{"formula": "InZn2NO2", "sg": "Cmc21", "xc": "DFT-LDA", "calculated band gap [eV]": 0.50}
{"formula": "ZrO2", "sg": "P42/nmc", "experiment": "ZrO2 (tetragonal, P42/nmc): smallest direct gap 5.87 eV (film, nanostructure, 5 nm layers in Al2O3 nanolaminate, Al2O3 absorption subtracted, optical transmission and reflection)", "xc": "r²SCAN+rVV10", "calculated smallest direct gap [eV]": 4.689}
{"formula": "Mg3Ir2Ag", "sg": "P4/mmm", "xc": "GGA-PBEsol", "remark": "without LO-TO splitting", "highest zone-center phonon frequency [cm⁻¹]": 362}
{"formula": "InPd", "sg": "R-3m", "xc": "AM05", "resistivity times mean free path, ρλ (in the basal plane) [10⁻¹⁶ Ω m²]": 12.34, "resistivity times mean free path, ρλ (along c) [10⁻¹⁶ Ω m²]": 7.654}
{"formula": "MoAs", "sg": "P-6m2", "xc": "HSE", "density of states within about 0.2 eV of the Fermi level [states/eV per atom]": 0.322, "mean Fermi velocity [10⁵ m/s]": 7.172}
{"formula": "SnCaSe2", "sg": "R-3m", "case": "lattice fixed to that of SrSnSe2", "xc": "BEEF-vdW", "calculated band gap [eV]": 1.13}
{"formula": "PbMgAsP", "sg": "I212121", "xc": "PET-OMat-S (machine-learned potential)", "remark": "without LO-TO splitting", "highest zone-center phonon frequency [cm⁻¹]": 323}
{"formula": "AlTa2ZrC2", "sg": "P63/mmc", "xc": "r²SCAN", "resistivity from phonons at 300 K (in the basal plane) [μΩ cm]": 14.48, "resistivity from phonons at 300 K (along c) [μΩ cm]": 53.71, "electron-phonon coupling constant λ": 0.290, "electrons' mean free path at 300 K [nm]": 10.48}
{"formula": "InAgMg2S4", "sg": "Cm", "xc": "PET-OMAD-S (machine-learned potential)", "formation energy [eV per atom]": -0.91}
{"formula": "AsAt3", "sg": "R-3", "xc": "HSE06+D3", "calculated smallest direct gap [eV]": 2.407}
{"formula": "wurtzite ZnS", "sg": "P63mc", "case": "strained +1.5% in shear between [0001] and [1-100]", "xc": "r²SCAN", "energy relative to the unstrained cell [meV/atom]": 0.406, "shear stress [GPa]": 0.444}
{"formula": "Zn3Hg2S5", "sg": "R3m", "xc": "r²SCAN", "remark": "without LO-TO splitting", "highest zone-center phonon frequency [cm⁻¹]": 337}
{"formula": "SnAg2BeS4", "sg": "I-42m", "xc": "PET-OMat-S (machine-learned potential)", "bulk modulus [GPa]": 59}
{"formula": "Mg2TeS", "sg": "Cm", "xc": "DFT-LDA", "remark": "doubtful: it includes the strain energy of another functional's geometry", "formation energy [eV per atom]": -1.14}
{"formula": "MoW2Ta3", "sg": "P4/mmm", "xc": "EAM (force field)", "elastic constant C44 [GPa]": 112.2, "Poisson's ratio (Hill average)": 0.317, "longitudinal speed of sound in a polycrystal [km/s]": 4.676, "transverse speed of sound in a polycrystal [km/s]": 2.421, "elastic Debye temperature [K]": 315.3}
{"formula": "BiSnNb6", "sg": "Pm-3", "xc": "GGA-PBEsol", "bulk modulus [GPa]": 174}
{"formula": "AlNiFeTi", "sg": "F-43m", "xc": "DFT-LDA", "volume [Å³ per atom]": 11.8}
{"formula": "ScLi3As2", "sg": "P-3m1", "xc": "vdW-DF2", "volume [Å³ per atom]": 17.1}
{"formula": "PtPbZrS6", "sg": "P3m1", "xc": "HSE", "calculated smallest direct gap [eV]": 1.661}
{"formula": "Re2NbZr", "sg": "P4/mmm", "xc": "HSEsol", "volume [Å³ per atom]": 16.5}
{"formula": "TiZrN2", "sg": "P-6", "xc": "SCAN+rVV10", "density of states within about 0.4 eV of the Fermi level [states/eV per atom]": 0.558}
{"formula": "Nb4CN", "sg": "Cmmm", "xc": "r²SCAN+D3(BJ)-ATM", "formation energy [eV per atom]": -0.75}
{"formula": "wurtzite InAs", "case": "uniaxially strained by +1% along [11-20]", "xc": "GFN1-xTB (tight binding)", "lowest optical phonon at the zone centre (negative if imaginary) [cm⁻¹]": 14.77}
{"formula": "PdF4", "sg": "Fdd2", "case": "+2.4% biaxial strain in the (001) plane, other dimensions held", "xc": "r²SCAN", "energy relative to the unstrained cell [meV/atom]": 5.836, "mean in-plane stress, positive in tension [GPa]": 2.970}
{"formula": "TiNaKF6", "sg": "P312", "case": "(10-10) biaxial strain, ε = +3%", "xc": "GW (G0W0 from r²SCAN)", "calculated band gap [eV]": 9.91}
{"formula": "MgScZr", "sg": "P4/nmm", "xc": "HSE", "density of states within about 0.2 eV of the Fermi level [states/eV per atom]": 0.562}
{"formula": "ZrMg2O4", "sg": "C2/m", "xc": "GGA-PBEsol", "formation energy [eV per atom]": -3.04}
{"formula": "CaMgAu2", "sg": "P4/mmm", "xc": "WC", "density of states within about 0.2 eV of the Fermi level [states/eV per atom]": 0.405, "mean Fermi velocity [10⁵ m/s]": 8.218}
{"formula": "CuK5O4", "sg": "C2/m", "xc": "GW (G0W0 from HSE06)", "calculated smallest direct gap [eV]": 3.051}
{"formula": "Cu2Pt3Ca", "sg": "P6/mmm", "xc": "DFT-LDA", "calculated band gap [eV]": 0.00}
{"formula": "In2AlYN4", "sg": "P-42m", "xc": "GGA-PBEsol", "elastic constant C13 [GPa]": 122.4, "elastic constant C33 [GPa]": 165.6, "elastic constant C44 [GPa]": 71.42, "Poisson's ratio (Hill average)": 0.349, "longitudinal speed of sound in a polycrystal [km/s]": 6.000, "transverse speed of sound in a polycrystal [km/s]": 2.893}
{"formula": "W6Pb2GeP3", "sg": "Cmm2", "xc": "r²SCAN", "density [g/cm³]": 13.80, "mean distance to the nearest neighbour [Å]": 2.574, "lattice constant a [Å]": 4.565, "lattice constant b [Å]": 13.69, "lattice constant c [Å]": 6.479, "mean distance from Ge to its 14 nearest neighbours [Å]": 3.096}